Simulation summary

| crystal | space group | system | functional | remark | emission peak if radiative (electron capture at charge 0) [eV] |
|---|---|---|---|---|---|
| ZrHfO₄ | Cmmm, No. 65 | point defect Cr(Zr) | r2SCAN with HSE06 band edges | such peaks were too low in GaN; this method missed its lab check on levels | 2.74 |